First-principles data

We ran r2SCAN meta-GGA on NaNiO2(100) in Pmmn (8.4 Å thick layer) and found that its DOS near EF (about ±0.2 eV) is 0.287 states/eV per atom, its spin polarisation of the electronic states near the Fermi level is -45.79 % and its highest spin moment of any atom is 1.516 Bohr magnetons.

When AgNCO in P2_1/m is calculated with HISS, the theoretical maximum gap around the Fermi energy is 5.165 eV and the theoretical energy gap between occupied and unoccupied states is 5.165 eV.

We ran DFT (PBEsol) on VSn2(0001) in P6_422 (9.7 Å thick layer) (remark: doubtful) and found that its DOS near EF (about ±0.2 eV) is 0.957 states/eV per atom, its spin polarisation of the electronic states near the Fermi level is 13.95 % and its highest spin moment of any atom is 2.196 Bohr magnetons.

When SrCoRuGe2(100) in I-4m2 (6.2 Å thick layer) is calculated with DFT (PBEsol), the work function is 3.89 eV.

We ran DFT (PBEsol) on the point defect Ga(Si) in Ni6BSi2 in P31m (substituted fraction x = 1/6) and found that its DOS near EF (about ±0.4 eV) is 0.521 states/eV per atom.

When D019 Ti3In in P6_3/mmc is calculated with v2-sregTM, the DOS near EF (about ±0.2 eV) is 0.901 states/eV per atom.

We ran WC on the point defect Zn(Rh) (12-fold site) in Rh2Al5 in P6_3/mmc (substituted fraction x = 1/8) and found that its DOS near EF (about ±0.4 eV) is 0.261 states/eV per atom.

When a (0001) slab of TaRh3 (~11 Å thick, outermost Rh replaced by Co) is calculated with HSE06 hybrid DFT, the theoretical VBM–CBM gap is 0.00 eV.